Simulation summary

Q: What does r2SCAN give for an In atom (with a share of the trapped electrons; neighbours O at 2.19, 2.23, 2.25, 2.36 and 2.62 Å; nearest metal Zn at 2.95 Å; 1.92 Å from the defect) at an O vacancy (charge 0; the missing O was bonded to 1 In and 3 Zn; nearest metals In at 1.9 Å, Zn at 2.0 Å, Zn at 2.3 Å, Zn at 2.4 Å and In at 2.9 Å) in amorphous indium zinc oxide with an atomic In:Zn ratio of 1:1 (remark: a learned potential made the glass; it may ionize in a larger cell)?
A: The defect-induced increase in the s-electron population of the atom's sphere is 0.13.